Relaxed structures from a DFT study of Hf on Al's site next to Ti on Al's site in AlN (P63mc)

They can include metastable forms, forms that only their symmetry keeps from distorting, and reference structures, such as a clean host or a free molecule. Many lattices were held, and may come from another functional. Learned potentials proposed many of the starting structures, and made any amorphous part.

A supercell with the defect (78 Al, 1 Hf, 80 N and 1 Ti atoms, net moment 2 μB), relaxed in HSE06:
160
Lattice="-12.4285 0 0 6.2142 -5.3817 9.9579 -1.5536 13.4542 0" pbc="T T T"
Al -6.163 1.8 0.006
Al -3.121 1.807 0.005
Al -12.533 1.875 0.002
Al -7.777 4.489 0
Al -4.669 4.49 0.002
Al -1.578 4.517 0
Al -9.312 7.147 0
Al -6.21 7.173 0.005
Al -3.122 7.174 0.002
Al -7.752 9.846 0.001
Al -4.665 9.866 -0.001
Al -6.209 12.558 0
N -7.757 -0.91 1.903
N -4.654 -0.895 1.901
N -1.554 -0.896 1.898
N -6.204 1.789 1.906
N -3.104 1.796 1.905
N -0.001 1.797 1.901
N -10.879 4.486 1.903
N -7.763 4.489 1.906
N -4.662 4.484 1.906
N -1.557 4.489 1.9
N -9.319 7.166 1.902
N -6.211 7.175 1.91
N -3.111 7.174 1.906
N -0.002 7.179 1.896
N -10.872 9.864 1.891
N -7.761 9.857 1.907
N -4.661 9.867 1.904
N -1.557 9.864 1.897
N -10.878 -0.909 1.998
N -9.302 1.794 2.011
Al -10.862 0.922 2.533
Al -7.755 0.888 2.515
Al -4.654 0.897 2.496
Al -1.553 0.899 2.496
Al -9.316 3.593 2.493
Al -6.217 3.583 2.488
Al -3.106 3.589 2.49
Al -0.001 3.595 2.493
Al -10.878 6.276 2.486
Al -7.764 6.276 2.494
Al -4.663 6.275 2.494
Al -1.552 6.28 2.485
Al -9.319 8.959 2.481
Al -6.208 8.965 2.499
Al -3.111 8.967 2.49
Al 0.001 8.969 2.485
Al -10.842 11.645 2.528
Al -1.58 11.644 2.52
Al -7.756 11.657 2.485
Al -4.662 11.66 2.493
N -9.315 -1.797 4.409
N -6.214 -1.786 4.377
N -3.106 -1.794 4.392
N -0.008 -1.798 4.402
N -7.757 0.891 4.411
N -4.656 0.898 4.392
N -1.552 0.896 4.391
N 1.542 0.9 4.421
N -9.324 3.601 4.401
N -6.216 3.583 4.388
N -3.101 3.583 4.387
N 0 3.588 4.393
N -7.764 6.282 4.402
N -4.661 6.274 4.4
N -1.546 6.275 4.381
N 1.55 6.281 4.387
N -9.331 8.968 4.372
N -6.211 8.969 4.412
N -3.105 8.971 4.388
N 0.001 8.971 4.382
Al -7.787 9.878 4.946
Al -7.763 -0.896 4.992
Al -4.663 -0.896 4.977
Al -1.555 -0.895 4.988
Al 1.55 -0.898 4.985
Al -9.319 1.799 4.97
Al -6.209 1.791 4.986
Al -3.104 1.789 4.981
Al -0.006 1.797 4.993
Al -7.768 4.479 4.974
Al -4.658 4.468 4.964
Al -1.552 4.483 4.978
Al 1.552 4.488 4.981
Al -9.328 7.179 4.968
Al -6.211 7.169 4.988
Al -3.095 7.172 4.958
Al 0.001 7.177 4.975
Al -4.65 9.872 4.986
Al -1.548 9.865 4.979
Al 1.551 9.862 4.984
N -6.26 -3.559 6.822
N -3.082 7.166 6.844
N -3.093 -3.586 6.899
N 0.015 -3.584 6.865
N 3.099 -3.584 6.876
N -7.78 -0.888 6.884
N -4.673 -0.897 6.868
N -1.548 -0.896 6.876
N 1.549 -0.897 6.883
N -6.215 1.793 6.884
N -3.104 1.781 6.879
N -0.003 1.795 6.887
N 3.102 1.796 6.875
N -7.768 4.474 6.873
N -4.653 4.455 6.857
N -1.551 4.478 6.878
N 1.551 4.488 6.881
N -9.332 7.186 6.866
N -6.205 7.166 6.922
N 0.002 7.178 6.874
Al -4.607 6.245 7.403
Al -7.802 6.263 7.435
Al -6.261 9.018 7.375
Al -3.071 8.951 7.446
Al -6.228 -1.78 7.465
Al -3.11 -1.769 7.477
Al -0.002 -1.796 7.471
Al 3.1 -1.79 7.47
Al -7.775 0.905 7.466
Al -4.662 0.894 7.472
Al -1.55 0.892 7.477
Al 1.552 0.897 7.466
Al -6.213 3.584 7.462
Al -3.096 3.57 7.465
Al 0.002 3.585 7.473
Al 3.1 3.583 7.463
Al -1.54 6.27 7.47
Al 1.549 6.28 7.467
Al 0.003 8.97 7.471
Al 3.096 8.98 7.462
N -4.889 -4.344 9.214
N -1.381 -4.55 9.319
N -3.123 -1.689 9.339
N -7.872 6.229 9.33
N -4.509 6.161 9.29
N 1.581 -4.487 9.369
N 4.616 -4.476 9.365
N 0 -1.792 9.373
N 3.097 -1.783 9.373
N -6.253 -1.736 9.364
N -4.674 0.918 9.37
N -1.537 0.9 9.374
N 1.551 0.895 9.37
N 4.646 0.919 9.368
N -3.078 3.547 9.367
N -6.218 3.596 9.367
N 0.01 3.578 9.372
N 3.09 3.574 9.367
N -1.513 6.246 9.37
N 1.538 6.273 9.365
Ti -3.095 -3.72 9.896
Hf -6.134 7.236 9.898
Al -4.67 -0.88 9.955
Al -6.223 1.798 9.954
Al -4.623 4.416 9.95
Al 4.633 4.454 9.954
Al -3.047 7.158 9.954
Al 3.062 7.185 9.954
